{"compound": "wurtzite lithium chloride", "system": "biaxially strained by -0.8% in the (0001) plane", "method": "GGA-PBEsol", "theoretical bandgap [eV]": 5.9, "experimental value": "unstrained LiCl (rock salt, Fm-3m): band gap 9.4 eV (mostly low-temperature values)"}
{"compound": "LuNi4Sn", "space_group": "F-43m", "system": "-0.5% biaxial strain in the (001) plane", "method": "GGA-PBE", "theoretical bandgap [eV]": 0.0}